First-principles data

Task: estimate the r2SCAN+rVV10 result for K2YSbTe4 (#10).
Answer: calculated E_g^dir (with SOC) 1.38 eV

Task: estimate the r2SCAN+rVV10 result for sodium thallium niobium sulfide (Na2TlNbS4) (#42).
Answer: calculated E_g^dir (with SOC) 2.22 eV

Task: estimate the r2SCAN+rVV10 result for lithium thallium yttrium bromide (Li2TlYBr6) (#146).
Answer: calculated E_g^dir (with SOC) 3.83 eV

Q: What does r2SCAN give for lutetium tantalum oxide (LuTaO4) (#88)?
A: The calculated E_g^dir (with SOC) is 4.93 eV.